Calculated properties

orthorhombic RuPdNiSi6 (space group Imm2) by PBEsol → calculated bandgap energy 0.00 eV